Simulation summary

When the initial uptake of bis(acetylacetonato)dioxomolybdenum with no inhibitor on amorphous WO3 with 4.1 OH per nm² (a model of tungsten's native oxide) versus amorphous Si3N4 with 4.3 NH2 and 4.3 NH per nm² (precursor at 10 Pa) is calculated with transition-state theory on r²SCAN+rVV10 (no better than guessing on published processes) (remark: this method missed its lab check on sticking probabilities; first steps on ideal surfaces, not a film's selectivity; one patch of a glass that a learned potential made; the limits are for a further step that takes 1 s or no time; the slab has a lower form; this approach missed its lab check on selectivity; uptake on Si3N4 may be too low; uptake on oxidised W is rough), the lower limit of log10 of the uptake rate on oxidised W over that on Si3N4 (150 °C) is -0.2, the lower limit of log10 of the uptake rate on oxidised W over that on Si3N4 (350 °C) is -2.7 and the upper limit of log10 of the uptake rate on oxidised W over that on Si3N4 (350 °C) is -0.3.